RPBE predicts that K4SnS4 [P-43m] has a harmonic average of the effective mass of holes over crystal directions of 6.009 mₑ.

DFT (PBEsol) predicts that GaVS4 [Cmmm] (at 6 GPa) has a DOS within ~0.2 eV of EF of 0.392 states/eV per atom.

PET-OMAD-S (machine-learned potential) predicts that InSbTe3 [Cc] has an average volume per atom of 34 Å3/atom.

DFT (PBEsol) gives SrTi3O6 [P4/mmm] a formation enthalpy of -2.8 eV/atom.

DFT (PBEsol) predicts that ordered Hf0.5Zr0.5O2 [P2_1] (+2.4% (001) biaxial strain, out-of-plane dimension fixed) has a mean in-plane stress σ∥ (positive = tensile) of 11.87 GPa.

PET-OMat-S (machine-learned potential) gives YMg4In [F-43m] (remark: without LO-TO splitting) a top zone-centre optical mode of 333 cm⁻¹.

PET-OMAD-S (machine-learned potential) gives Sn3C3Si2 [P3m1] (remark: doubtful: it relaxed to a cell whose proportions differ from the given one's by over 8%) an average volume per atom of 16 Å3/atom.

DFT (PBE) predicts that LuYGa2O6 [P4/mmm] has an average electron effective mass of 0.51 mₑ.

DFT (PBEsol) gives Si4Ge3Sn [Pm] (+2% biaxial strain in the (001) plane, other dimensions held) (remark: doubtful: the gap is so narrow that the bands may be crossed or inverted) a computed minimum direct energy gap of 0.081 eV.

DFT (PBE) gives GeSc2Se2Te2 [I-4m2] (biaxial ε∥ = -1.6%, (001) plane) an average volume per atom of 26 Å3/atom.

DFT (PBEsol) predicts that Sr2BiTaO6 [Pmm2] (at 4 GPa) (remark: doubtful) has an average electron effective mass of 1.36 mₑ.

PET-OMat-S (machine-learned potential) predicts that PtCoSi2 [Pmn2_1] has a formation enthalpy of -0.6 eV/atom.